Simulation summary

- OH-terminated amorphous SiO2 (4.1 OH nm⁻²), Mo(CO)6 adsorbed on a full inhibitor layer of HCOOH (bound by HCOOH + OH* → CHO2* + H2O; 4.1 per nm²), less one molecule per cell,, 1.45 nm² cell, gas at 10 Pa: transition-state theory on rev-vdW-DF2//r²SCAN+rVV10 (remark: not checked against measurements; one patch of a glass that a learned potential made; the slab has a lower form; with estimated vibrations) log10 of the equilibrium fractional coverage by the intact molecule, ignoring reactions (250 °C) -7.7
- oxygen interstitial (O_i) in low-density amorphous InGaZnO4, density 4.75 g/cc, charge -2, as an oxide ion, with O bonded to Ga at 1.90 Å, Zn at 1.94 Å, Zn at 2.11 Å: DFT-r2SCAN (remark: a learned potential made the glass) highest harmonic wavenumber of the defect's atoms, with the host held 570 cm-1, Bader charge of that O -1.30 e